reactant complex of the gas-phase reaction Mo(MeCp)(CO)2(NO) + Si(NH2)4 → Mo(NH2)(CO)2(NO) + Si(NH2)3(cyclo[C(CH3)CHCHCHCH]), singlet; second reactant: a molecular model of an amino group; surface modeled: silicon nitride / ωB97X-D3(BJ) / Mo-C distance (bond that the reaction breaks): 2.32 Å / Mo-C Mayer bond order (bond that the reaction breaks): 1.83 / Si-N distance (bond that the reaction breaks): 1.71 Å / Si-N Mayer bond order (bond that the reaction breaks): 1.20 / Mo-N distance (bond that the reaction forms): 3.98 Å / Mo-N Mayer bond order (bond that the reaction forms): 0.02
aqueous equilibrium [Co(H2O)6]²⁺ + C10H12N2O8⁴⁻ ⇌ [Co(C10H12N2O8)(H2O)]²⁻ + 5 H2O, ligand, in any protonation state: ethylenediaminetetraacetate / PBE0-D3(BJ)/SMD//B3LYP-D4 with no outer waters (remark: the same calculation in ωB97M-V/SMD missed its lab check; the method's mean absolute error on like measurements is 8.8 log units) / log10 of the binding constant at 25 °C: 43.4
Ir(111), with a quarter layer of O in fcc hollows (2×2), Co atom (bonded to 5 C and Co) of intact adsorbed dicobalt hexacarbonyl tert-butylacetylene, coverage 0.98 per nm² / r²SCAN on r²SCAN+rVV10 geometries (remark: at best metastable, as a reacted form is lower) / Bader charge of Co (ground state): 0.58 e / Bader charge of Co (with the core hole, counting its charge): 0.41 e / adsorbate's gain of Bader electrons with the core hole (which overstates the charge transfer): 0.88
amorphous phase of In-Ga-Zn-O with 2:1:3 cation stoichiometry, Zn atom (bonded to 5 O; 3.73 Å from the defect) at an O vacancy holding one H (charge -1; as H on metal; the missing O was bonded to 1 In, 2 Ga and 1 Zn; nearest metals Ga at 1.3 Å, In at 1.7 Å, Zn at 2.7 Å, Ga at 3.1 Å and Zn at 3.3 Å) / r²SCAN (remark: such values missed their lab check; a learned potential made the glass; metals trap two of the electrons, and in HSE06 such forms are almost never as stable as charge +1) / quadrupole coupling C_Q of ⁶⁷Zn: 14.9 MHz / field-gradient asymmetry η: 0.59
Si in place of one Al atom 5.4 Å below the Al-terminated Al3Ti(110) surface / r²SCAN+rVV10 on rescaled rev-vdW-DF2 geometries (remark: the same calculation in rev-vdW-DF2 missed its lab check on pure metals) / substitution energy (Si taken from solid Si, Al returned to solid Al): -0.14 eV
one copper atom incorporated on the silicon sublattice of NiSi at 3.3 Å below the Ni/Si-terminated (010) face, axes b < a < c / r²SCAN+rVV10 on rescaled rev-vdW-DF2 geometries (remark: the same calculation in rev-vdW-DF2 missed its lab check on pure metals) / substitution energy (Cu taken from solid Cu, Si returned to solid Si): 1.21 eV / segregation energy (from the like site 5.0 Å deep, negative if this site is favored): -0.10 eV
amorphous Si3N4 film surface with NH2 and NH site densities of 4.3 and 4.3 nm⁻², respectively, reaction N-H* + MoCl5 → N-MoCl4* + HCl at a full inhibitor layer of octylphosphonic acid (bound by OctPO3H2 + NH2* → PC8H18O3* + NH3; 4.3 per nm²), less one molecule per cell,, 1.16 nm² cell / r²SCAN+rVV10 (remark: not checked against measurements; a higher saddle may lie on the way; from a constrained structure, not a true saddle; its edge-sharing tetrahedra may be unusually reactive; one patch of a glass that a learned potential made; the reference layer relaxed to a lower form; the slab has a lower form) / transition-state energy (relative to the separated reactants): 2.91 eV / activation barrier (from the adsorbed state): 3.42 eV / shift of the transition-state energy by the inhibitor (inhibited less uninhibited surface, each at its best site): 3.91 eV
amorphous phase of In-Ga-Zn-O with 1:3:6 cation stoichiometry, O atom (bonded to 1 Ga and 3 Zn; 3.15 Å from the defect) at an O vacancy (charge 0; the missing O was bonded to 1 Ga and 3 Zn; nearest metals Zn at 1.5 Å, Ga at 1.5 Å, Zn at 2.0 Å, Zn at 2.3 Å and Zn at 3.4 Å) / HSE06 on r²SCAN geometries (remark: such values missed their lab check; a learned potential made the glass) / quadrupole coupling C_Q of ¹⁷O: -3.28 MHz
isolated slab with 6 metal-atom layers built from bulk P42/nmc HfO2 in the (110) orientation, indexed on a 3.6 × 3.6 × 5.2 Å cell, 1×2 cell, bare, held to its symmetry / r²SCAN+rVV10 (remark: not checked against measurements; keeps its phase only while its symmetry is held) / mean bond length of O bound to 2 cations (at the surface): 1.97 Å / mean Bader charge of O bound to 2 cations (at the surface): -1.23 e / mean bond length of O bound to 4 cations (at the surface): 2.24 Å / mean Bader charge of O bound to 4 cations (at the surface): -1.37 e
BuOH adsorbed on α-cristobalite SiO2(101) with 4.9 single silanols per nm², coverage 0.61 per nm², intact / r²SCAN+rVV10 / net Bader charge on the adsorbate: 0.04 e / vacuum level shift on adsorption: -0.33 eV
*CH3C(N)NH2 → *CH3C(N)NH + *H over Co(0001) / optB88-vdW//rev-vdW-DF2 (remark: the same calculation in rev-vdW-DF2 missed its lab check) / activation barrier from the adsorbed reactant: 1.09 eV
SnO2 (P42/mnm) doped on the Sn site at an atomic ratio Hf/(Hf + Sn) = 3.12% (8.6×10²⁰ cm⁻³), periodic array of neutral dopants, at the undoped r2SCAN lattice, no spin-orbit coupling / HSE06 on r²SCAN geometries (remark: not checked against measurements) / shift of the valence band edge on doping (aligned at the host's cores): 0.005 eV / spectral weight kept by the valence band edge: 100 % / share of the valence band edge on Hf: 0.0 % / shift of the conduction band edge on doping (aligned at the host's cores): 0.120 eV / spectral weight kept by the conduction band edge: 97 % / share of the conduction band edge on Hf: 0.6 %
amorphous phase of In-Ga-Zn-O with 1:2:1 cation stoichiometry, In atom (bonded to 6 O; to 5 O without the defect; 3.16 Å from the defect) at an O vacancy (charge +2; the missing O was bonded to 1 In and 2 Ga; nearest metals Ga at 2.0 Å, In at 2.4 Å, Ga at 2.6 Å, Zn at 2.6 Å and In at 3.2 Å) / r²SCAN (remark: not checked against measurements; a learned potential made the glass; includes a lasting rearrangement of the glass; without the cell's charged background, about 0.2 eV higher per unit of positive charge; with the core hole its sign may differ) / initial-state In 1s binding-energy shift (relative to its element's mean in the defect-free film): 0.58 eV / initial-state In 1s binding-energy shift (relative to the same atom without the defect): 0.06 eV
elemental magnesium (P63/mmc), inclusion of four cubically stacked layers on (0001), both faces together / r²SCAN (remark: rough) / expansion normal to the fault: 0.06 Å
the aqueous cleavage of the Si-N bond of Si(OH)2-NH in the ring Si(OH)2NH(SiH2NH)2 (a cluster model of silicon nitride) by OH⁻, 3 further explicit waters, etchant at 1 mol/L, an alternative to the lowest path found, associative path / r²SCAN-D4/SMD//B3LYP-D4 (remark: this method missed its lab check; ωB97M-V's Si-N barriers are far below those from measured etch rates) / Gibbs energy barrier at 25 °C (largest rise from the reactants or any minimum reached first): 49.4 kJ/mol
amorphous phase of In-Ga-Zn-O with 1:3:2 cation stoichiometry, Ga atom (neighbours O at 1.81, 1.86 and 1.87 Å; H at 1.69 Å; nearest metal Ga at 2.84 Å; 1.69 Å from the defect) at an O vacancy holding one H (charge 0; as H on metal; the missing O was bonded to 2 Ga and 1 Zn; nearest metals Ga at 1.7 Å, Ga at 1.8 Å, Zn at 2.0 Å, Ga at 3.5 Å and Zn at 3.6 Å) / r²SCAN (remark: not checked against measurements; a learned potential made the glass; this method's Ga and In couplings were 30 to 70% too small in two measured radicals; the isotropic part lacks core polarization; this form is never the stable one in HSE06) / isotropic ⁶⁹Ga hyperfine coupling: -90.0 MHz / principal ⁶⁹Ga hyperfine value (smallest in size): -69.0 MHz / principal ⁶⁹Ga hyperfine value (middle in size): -98.0 MHz / principal ⁶⁹Ga hyperfine value (largest in size): -104 MHz